cadmium telluride (F-43m, No. 216), shear plane (111), shear direction [1-10], remaining stresses zero by DFT-r2SCAN → smallest cadmium–tellurium separation at maximum stress between atoms that were neighbours at zero strain 2.83 Å, longest Cd-Te distance at maximum stress among pairs that are neighbours in the undeformed lattice 2.93 Å